Computed values

Crystal	Space group	System	Theory	Remark	Result
otherwise H-passivated Ge(001)-2×1 surface	-	reaction Ga(CH3)2* + H* → GaCH3* + CH4(g) (elimination from an adsorbed fragment; the group's CH3 leaves with the other site's H) at neighbouring atoms of two dimers in one row (Ge-Ga(CH3)2 and Ge-H), 2.56 nm² surface cell	HSE06-D3(BJ)//r²SCAN+rVV10	not checked against measurements	activation barrier 1.69 eV; reverse barrier (from the adsorbed products) 1.50 eV
amorphous In-Ga-O with In:Ga = 2:1	-	Ga atom (bonded to 5 O; 3.89 Å from the defect) at an O vacancy (charge +2; the missing O was bonded to 3 In and 1 Ga; nearest metals Ga at 2.1 Å, In at 2.2 Å, In at 2.6 Å, In at 2.6 Å and Ga at 3.3 Å)	LAK on r²SCAN geometries	such values missed their lab check; a learned potential made the glass	quadrupole coupling C_Q of ⁷¹Ga 11.8 MHz
a-SiO2 after densification	-	one NO molecule, lowest-energy site in one cell, centered 2.85 Å from the nearest atom of the pristine glass, shortest contact N–O 2.70 Å	r²SCAN on r²SCAN+rVV10 geometries	not checked against measurements; the glass is a bond-switching model; the search can miss sites where the gas takes an electron or reacts	solution energy (from the free gas, negative if bound) -0.04 eV
amorphous HfO2 with 6.7 OH/nm²	-	reaction [C2H5S]* + HfCl4 → Cl* + [C2H5S]HfCl3 at a full inhibitor layer of ethanethiol (bound by EtSH + OH* → C2H5S* + H2O; 3.3 per nm²), 1.19 nm² supercell	ωB97M-V//r²SCAN+rVV10	not checked against measurements; one patch of a glass that a learned potential made	reaction energy (from the separated reactants to the separated products) 0.13 eV
amorphous Al2O3 with 7.2 OH/nm²	-	SiH3Cl adsorbed, 1.11 nm² supercell	transition-state theory on ωB97M-V//r²SCAN+rVV10	not checked against measurements; includes a surface proton's move; one patch of a glass that a learned potential made; the slab has a lower form	Arrhenius activation energy of molecular desorption (250 °C) 0.95 eV; log10 of the rate constant of molecular desorption in s⁻¹ (150 °C) 5.7; log10 of the rate constant of molecular desorption in s⁻¹ (250 °C) 7.9; log10 of the rate constant of molecular desorption in s⁻¹ (350 °C) 9.3; log10 of the rate constant of molecular desorption in s⁻¹ (450 °C) 10.4
ScAl7N8	Cm	Ru interstitial (Ru_{i}), ordered phase of the alloy	r2SCAN meta-GGA	the spin is unsure; a lower state may be missing	local moment on the Ru atom (charge +3, in its PAW sphere) 0.66 μB; local moment on the Ru atom (charge +1, in its PAW sphere) 0.71 μB; local moment on the Ru atom (charge 0, in its PAW sphere) 1.52 μB; local moment on the Ru atom (charge -1, in its PAW sphere) 0.81 μB
gaseous Rh(iPr-amd)(CO)	-	name: carbonyl(N,N'-diisopropylacetamidinato)rhodium	binary-encounter-Bethe (BEB) theory on Hartree-Fock orbitals with an ωB97M-V threshold	not checked against measurements; Hartree-Fock's electronic state may differ from DFT's	peak total electron-impact ionization cross section 32.5 Å²; electron energy at the peak of the ionization cross section 80 eV
Ru on Mo's site in free-standing monolayer 2H-MoTe2	-	-	rev-vdW-DF2	-	most stable charge with Fermi level in mid gap 0.00 e
O vacancy near the interface of monoclinic-phase HfO2(001) on an amorphous SiO2 layer	-	2.5 Å into the monoclinic HfO2 from interface 1, total charge 0, reaction: among the atoms of the O vacancy + H2, a step that breaks Hf-H and forms Hf-H and Hf-H	r²SCAN+rVV10	one path at one site in one model; a more direct path may be much lower; a doubtful saddle; no saddle lies above both ends; the path dips below its end; the products have a lower arrangement; not checked against measurements	reverse barrier 0.96 eV
Ru(CH3CH(CH2)CH3)Cl3* dissociation to RuCl3* and CH3CH(CH2)CH3* on Al-terminated RuAl(100)	-	-	RPBE//rev-vdW-DF2	this method puts whole depositions too far uphill; a bond is so stretched that an adsorbate may be little more than its pieces	reaction energy (each species adsorbed separately) 0.01 eV
gas-phase reaction CdH → Cd + H	-	-	a collision-limit estimate on PBE0-D3(BJ)	not checked against measurements	log10 of an upper bound on the high-pressure rate constant in s⁻¹ (200 °C) 5.5; log10 of an upper bound on the high-pressure rate constant in s⁻¹ (300 °C) 7.0; log10 of an upper bound on the high-pressure rate constant in s⁻¹ (400 °C) 8.1
β-Si3N4(0001) with 6.0 × 10¹⁴ cm⁻² OH and 6.0 × 10¹⁴ cm⁻² NH	-	Mo(CO)6 adsorbed, 1.50 nm² supercell	optB88-vdW//r²SCAN+rVV10	not checked against measurements; the slab has a lower form	molecular adsorption energy (negative if bound) -0.69 eV
adsorbed CCN on Si-terminated TaSi2(10-12)	-	-	rev-vdW-DF2	the surface itself rearranges	shortest bond from adsorbate C to surface Si 1.86 Å; shortest bond from adsorbate C to surface Ta 2.28 Å; shortest bond from adsorbate N to surface Si 1.81 Å; shortest bond from adsorbate N to surface Ta 2.39 Å; C-C bond length within the adsorbate 1.32 Å; C-N bond length within the adsorbate 1.26 Å
niobium metal	Im-3m	ruthenium impurity atoms dissolved	PBEsol on r²SCAN geometries	the same calculation in r2SCAN missed its lab check on differences between solutes	equilibrium activation energy of diffusion by vacancies, from its most stable site 4.39 eV
amorphous mixed oxide of indium, gallium and zinc in the atomic proportions 2:3:1	-	Ga atom (bonded to 4 O; 3.87 Å from the defect) at interstitial H (charge -1; as H on metal; nearest metals In at 1.8 Å, Ga at 1.8 Å, Zn at 2.8 Å, Ga at 3.0 Å and In at 3.1 Å)	HSE06 on r²SCAN geometries	such values missed their lab check; a learned potential made the glass; usually not the lowest form at this charge	quadrupole coupling C_Q of ⁷¹Ga 6.4 MHz
reaction RhO(MeCp)* → RhO* + (MeCp)* on Rh(211)	-	-	harmonic transition-state theory on rev-vdW-DF2	this method missed its lab check on barriers	log10 of the forward rate constant in s⁻¹ (200 °C) 4.2; log10 of the forward rate constant in s⁻¹ (300 °C) 5.6; log10 of the forward rate constant in s⁻¹ (400 °C) 6.6; log10 of the backward rate constant in s⁻¹ (300 °C, per site at unit coverages) 1.4
In,Ta-codoped polar orthorhombic ZrO2 (Pca2₁) with 12.5% In and 12.5% Ta on the cation sites	-	unstressed, a single quasi-random Zr24In4Ta4O64 supercell, uniform P reversal in which polar and spacer layers trade places	r²SCAN+rVV10	not checked against measurements; another path to the same state is lower	switching barrier 65.2 meV per formula unit
rutile-based superlattice of TiO2 and GeO2 layered parallel to the (001) plane	-	3 and 3 cation planes in turn, stress-free, space group Amm2	HSE06 on r²SCAN+rVV10 geometries	not checked against measurements	calculated band gap 3.56 eV
aqueous-phase scission of the germanium–oxygen bond in GeCl3-OGeH3 (a molecular model for GeO2) by the F⁻ ion	-	3 extra explicit H2O, [etchant] = 1 M, associative pathway	r²SCAN-D4/SMD//B3LYP-D4	this method missed its lab check	Gibbs energy of the fourth transition state relative to the separated reactants (Ge-O breaks, 25 °C) 13.0 kJ/mol; Gibbs energy of the product complex relative to the separated reactants (25 °C) -8.1 kJ/mol
loss of one Br atom from adsorbed SiBr3CH3 to the surface, forming SiBr2CH3* and Br*, on Si-terminated NbSi2(10-12)	-	-	harmonic transition-state theory on optB88-vdW//rev-vdW-DF2	the same calculation in rev-vdW-DF2 missed its lab check on barriers; the surface itself rearranges	log10 of the forward rate constant in s⁻¹ (200 °C) 8.5; log10 of the forward rate constant in s⁻¹ (300 °C) 9.2; log10 of the forward rate constant in s⁻¹ (400 °C) 9.7; log10 of the backward rate constant in s⁻¹ (300 °C, per site at unit coverages) -1.1; log10 of the reaction probability per collision from the gas (300 °C) -3.1
amorphous In-Ga-Zn oxide (In:Ga:Zn = 1:1:4)	-	O atom (bonded to 1 In, 1 Ga and 2 Zn; 3.09 Å from the defect) at interstitial H (charge -1; as H on metal; nearest metals In at 1.8 Å, In at 2.0 Å, Zn at 3.0 Å, Zn at 3.0 Å and Zn at 3.2 Å)	HSE06 on r²SCAN geometries	such values missed their lab check; a learned potential made the glass; usually not the lowest form at this charge; includes a lasting rearrangement of the glass	quadrupole coupling C_Q of ¹⁷O 3.24 MHz
the seventh intermediate in the aqueous cleavage of the Si-N bond of Si(NH2)2F-NHSiH3 (a cluster model of silicon nitride) by water (helped by H3PO4)	-	3 further explicit waters, etchant at 1 mol/L, associative path; at this point: adduct	B3LYP-D4/C-PCM	-	Si-N distance (bond to the leaving group) 1.968 Å
amorphous In-Ga-Zn oxide (In:Ga:Zn = 3:1:2)	-	O atom (of a hydroxyl; neighbours Zn at 2.01 Å (which has 4 O), Ga at 2.04 Å (5 O), Zn at 2.23 Å (5 O); H at 0.987 Å; 0.99 Å from the defect) at interstitial H (charge +1; as a hydroxyl; nearest metals In at 2.5 Å, Zn at 2.5 Å, Zn at 2.5 Å, Ga at 2.7 Å and Ga at 3.0 Å)	r2SCAN meta-GGA	such values missed their lab check; a learned potential made the glass	quadrupole coupling C_Q of ¹⁷O -4.90 MHz; field-gradient asymmetry η 0.68
gas-phase silylation reaction Rh(CH2CHCH2)3 + SiH4 → Rh(CH2CHCH2)2(SiH3) + CH3CHCH2	-	-	ωB97M-V//ωB97X-D3(BJ)	not checked against measurements; part of the path wasn't followed, so the barrier may be higher	activation enthalpy at 298 K (from separated reactants, singlet path) 53.9 kJ/mol